First-principles data

* molybdenum cluster containing 5 atoms, supported on copper(111), before reaction with the surface: RPBE (remark: the same calculation in r2SCAN+rVV10 missed its lab check) energy of the heaped or upright form less the flat-lying form 0.15 eV
* amorphous In-Zn oxide (In:Zn = 1:3), Zn atom (bonded to 4 O at 1.93 to 2.08 Å), defect-free, quenched sample 1: r²SCAN (remark: such values missed their lab check; a learned potential made the glass) quadrupole coupling C_Q of ⁶⁷Zn -20.3 MHz, field-gradient asymmetry η 0.84
* Si–N bond rupture upon H3PO4 attack on the silicon nitride model compound Si(NH2)2(OH)-N(SiH3)2 in aqueous media, explicit solvation by 3 further H2O, 1 mol dm⁻³ etchant, by an associative mechanism: ωB97M-V/C-PCM//B3LYP-D4 (remark: this method missed its lab check) Gibbs energy of the reactant complex relative to the separated reactants (25 °C) 4.3 kJ/mol, Gibbs energy of the first transition state relative to the separated reactants (Si-O forms, 25 °C) 7.6 kJ/mol, Gibbs energy of the first intermediate relative to the separated reactants (adduct, 25 °C) -16.9 kJ/mol, Gibbs energy of the second transition state relative to the separated reactants (H transfer, 25 °C) 15.2 kJ/mol, Gibbs energy of the second intermediate relative to the separated reactants (adduct, 25 °C) -5.6 kJ/mol, Gibbs energy of the third transition state relative to the separated reactants (Si-N breaks, 25 °C) -0.7 kJ/mol
* perovskite BaTiO3 with 4 Ca for Ba in 8 formula units, one quasi-random cell, stress-free, space group Pmm2: r2SCAN+rVV10 (remark: not checked against measurements) calculated band gap 2.36 eV
* perovskite SrTiO3 with 1 Cd for Sr in 4 formula units, stress-free, space group P1, pseudocubic axes a ≤ b ≤ c, single domain at 0 K and fixed strain: PBEsol (remark: the same calculation in r2SCAN+rVV10 missed its lab check; a very soft mode makes the permittivity uncertain along one axis; functionals disagree over twofold along one direction; functionals disagree on how polar it is; the cell is polar, so this may be a frozen ferroelectric's response; omits the quantum motion that keeps real SrTiO3 non-polar) mean static permittivity 1010, static permittivity along a 2770, static permittivity along b 120, static permittivity along c 139
* the gas-phase reaction SiCl3(CH2CH2CH3) + SiF(OH)(OSiH3)2 → SiCl2(CH2CH2CH3)(OSiF(OSiH3)2) + HCl, second reactant: a molecular model of a silanol beside a fluoride; surface modeled: silica: transition-state theory with Eckart tunneling on PW6B95-D3(BJ)//ωB97X-D3(BJ) (remark: not checked against measurements; part of the path wasn't followed, so the barrier may be higher) log10 of the rate constant in cm³ molecule⁻¹ s⁻¹ (100 °C, high-pressure limit) -25.7, log10 of the rate constant in cm³ molecule⁻¹ s⁻¹ (200 °C, high-pressure limit) -24.0, log10 of the rate constant in cm³ molecule⁻¹ s⁻¹ (300 °C, high-pressure limit) -22.9, log10 of the rate constant in cm³ molecule⁻¹ s⁻¹ (400 °C, high-pressure limit) -22.1
* non-crystalline In-Ga oxide of metal composition In:Ga = 3:1, O atom (neighbours Ga at 1.84 Å (which has 4 O), In at 2.11 Å (5 O), In at 2.21 Å (6 O); 2.57 Å from the defect) at an O vacancy (charge 0; the missing O was bonded to 2 In and 2 Ga; nearest metals Ga at 1.8 Å, In at 1.9 Å, Ga at 2.2 Å, In at 2.7 Å and Ga at 3.3 Å): r²SCAN (remark: not checked against measurements; a learned potential made the glass; it may ionize in a larger cell; with the core hole its sign may differ) initial-state O 1s binding-energy shift (relative to its element's mean in the defect-free film) 0.21 eV, initial-state O 1s binding-energy shift (relative to the same atom without the defect) 0.37 eV
* fully oxygen-covered TiN(111), with the O adatoms extending the N sublattice and a third of them carrying H, intact adsorbed AlMe2Cl, adsorbed at a surface density of 1.08 × 10¹⁴ per cm²: r2SCAN on r2SCAN+rVV10 geometries (remark: an idealized termination) work function with the adsorbate 4.76 eV
* α-gallium mononitride, As substitutional on Ga, uncharged: r2SCAN + T-matrix (remark: not checked against measurements) resonant phonon-scattering frequency 3.2 THz
* aluminium (Fm-3m), Y solute substituting for Al at the edge dislocation with Burgers vector 1/2⟨110⟩, Burgers vector b = 1/2⟨110⟩, ξ = ⟨112⟩, glide on (111), linear defect density of 1 per 9.8 Å: PBEsol (remark: the same calculation in r2SCAN missed its lab check) binding energy to the dislocation (positive if they attract) 0.83 eV
* dinickel silicide (Pnma), unsupported (100) film with a thickness of 0.49 nm, made, 12 atomic layers, symmetric Ni termination, as-cut d12 = 0.63 Å to the subsurface Ni layer, T = 300 K, I ∥ [001]: PBEsol on rescaled r2SCAN geometries (remark: not checked against measurements) ballistic conductance per width 5.37 G₀/nm, ballistic conductance per cross-sectional area 0.844 ×10¹⁵ S/m², ratio to the bulk's ballistic conductance per area 1.38, ratio to the bulk's conductivity (at the same constant relaxation time) 1.08
* gaseous TeMe(SMe), name: (methanethiolato)(methyl)tellurium: ωB97M-V without VV10//ωB97X-D3(BJ) dipole moment 1.79 D
* Pt/Ru(0001) (single adatom, 1 ML H in fcc hollows): RPBE (remark: the same calculation in r2SCAN+rVV10 missed its lab check on metal adatoms; the adatom is metastable, as it's lower once it enters or rearranges the surface) adsorption energy from the free atom (negative if bound) -3.336 eV
* (101) surface of α-cristobalite SiO2 with 4.9 Q³ silanols/nm², band of the bend of OH bonded to Si (mixed with the umbrella of CH3 bonded to Si; the highest in wavenumber of 3 such; one mode per cell) at the reacting site after the step O-H* + SiMe2(NMe2)2 → O-SiMe2(NMe2)* + HNMe2, cell area 1.6 nm²: r2SCAN+rVV10 (remark: not checked against measurements; the product may have lower forms) infrared intensity (per cell, field normal to the surface) 53 km/mol
* amorphous multicomponent oxide with In, Ga and Zn cations in a mole ratio of 3:1:2, 12 O atoms (those within 4 Å of the defect) at an O vacancy holding one H (charge +1; as H on metal; the missing O was bonded to 4 In; nearest metals In at 2.0 Å, In at 2.3 Å, In at 2.4 Å, In at 2.4 Å and In at 3.4 Å): r²SCAN (remark: not checked against measurements; a learned potential made the glass; the structure isn't a minimum in HSE06; includes a lasting rearrangement of the glass; without the cell's charged background, about 0.2 eV higher per unit of positive charge) mean initial-state O 1s binding-energy shift (relative to the same atoms without the defect) 0.09 eV
* the reaction 3 IrF6(g) + 19 SiH2I2(g) → Ir3Si5(s) + 9/2 SiF4(g) + 19/2 SiI4(g) + 19 H2(g): ωB97M-V with measured sublimation enthalpies and rev-vdW-DF2's formation energy of the solid (remark: this method missed its lab check) reaction enthalpy at 298 K -51.61 eV
* an O vacancy with added 2 H near the interface of amorphous HfO2 on amorphous InGaZn4O7, 1.8 Å into the amorphous InGaZn4O7 from interface 1: HSE06 (remark: one site in one model; its depth differs with its charge) net spin moment (charge state +2) 0.00 μB
* bare tungsten(110) versus amorphous SiO2, OH coverage 4.1 nm⁻², initial uptake of HfI4 after the inhibitor 3-hexyne (100 Pa; a layer with a one-molecule gap in each cell wherever it stays), precursor supplied at 10 Pa: transition-state theory on r2SCAN+rVV10 (no better than guessing on published processes) (remark: this method missed its lab check on sticking probabilities; first steps on ideal surfaces, not a film's selectivity; one patch of a glass that a learned potential made; the reference surface relaxed to a lower form; the slab has a lower form; this approach missed its lab check on selectivity; uptake on W(110) may be too high) log10 of the uptake rate on W(110) over that on SiO2 (150 °C) 0.0, log10 of the uptake rate on W(110) over that on SiO2 (250 °C) 0.0, log10 of the uptake rate on W(110) over that on SiO2 (350 °C) 0.0
* reaction Ta(CH3NCH2)(N(CH3)2)4* → Ta(N(CH3)2)4* + CH3NCH2* on Al-terminated Al3Ta(110): harmonic transition-state theory on optB88-vdW//rev-vdW-DF2 (remark: the same calculation in rev-vdW-DF2 missed its lab check on barriers) log10 of the forward rate constant in s⁻¹ (200 °C) 3.6, log10 of the forward rate constant in s⁻¹ (300 °C) 5.5, log10 of the forward rate constant in s⁻¹ (400 °C) 6.8, log10 of the backward rate constant in s⁻¹ (300 °C, per site at unit coverages) 0.9
* first transition state in the aqueous cleavage of the Si-O bond of Si(OH)3-OGe(OH)3 (a cluster model of SiGe's oxide) by OH⁻, 3 further explicit waters, etchant at 1 mol/L, associative path; at this point: Si-O forms and H transfer: ωB97M-V/SMD//B3LYP-D4 Si-O Wiberg bond order (bond to the leaving group) 0.71, intrinsic atomic orbital charge on the central Si 1.87 e, intrinsic atomic orbital charge on the leaving O -1.00 e, Si-O Wiberg bond order (forming bond) 0.37
* O vacancy with added H near the interface of orthorhombic Hf0.5Zr0.5O2(100) on amorphous SiO2, 0.3 Å from interface 1, on the orthorhombic Hf0.5Zr0.5O2 side: r²SCAN (remark: one site in one model; a metastable level in HSE06; includes a wider rearrangement of the stack; the same calculation in HSE06 missed its lab check) transition level above valence band of orthorhombic Hf0.5Zr0.5O2 (0/-1) 2.69 eV
* (01-12) surface of InF3, reaction In* + F* + HI(g) → InI* + HF(g) at a top In atom (originally bonded to 6 F), 1.17 nm² surface cell: rev-vdW-DF2//r2SCAN+rVV10 (remark: not checked against measurements) reaction energy of the ligand's uptake -0.65 eV
* clean TiSi2(001) with the C54 structure, reaction HfCl4 → HfCl3* + Cl*, in-plane cell area 1.57 nm², pressure of the gas 10 Pa: transition-state theory on rev-vdW-DF2//r2SCAN+rVV10 (remark: this method missed its lab check on sticking probabilities; an unconfirmed saddle; other bonds change too; the product is barely a minimum; the saddle may be that of another motion; the slab has a lower form; with estimated vibrations) log10 of the reverse rate constant in s⁻¹ (250 °C) 12.6
* Y-substituted m-phase Hf0.5Zr0.5O2 (P21/c) with an Y cation fraction of 12.5% and a compensating O-vacancy fraction of 3.12%, zero pressure, one Hf14Zr14Y4O62 SQS: r2SCAN+rVV10 shortest edge of the pseudocubic cell 5.159 Å, middle edge of the pseudocubic cell 5.218 Å, longest edge of the pseudocubic cell 5.310 Å